According to r2SCAN ΔSCF on r2SCAN+rVV10 geometries, a B atom (in C6H19BHfN3O2; bonded to 2 O, and to O of the surface) of the adsorbed product of the step B-O-H* + Hf(NMe2)4 → B-O-Hf(NMe2)3* + HNMe2 (earlier: BCl3 binds at O-H and loses Cl as HCl, then H2O replaces the grafted group's Cl with OH, releasing HCl (twice)) on hydroxylated α-cristobalite SiO2(101) (single silanols, 4.9 OH/nm²) (at a coverage of 0.61/nm²) (remark: its lab check passed, but had no case like this; the product may have lower forms; less sure, as electrons probably drifted into a level that the hole pulls down) has a core-level B 1s binding energy (from the vacuum level of the adsorbate-free surface, calibrated to one measured line) of 198.29 eV.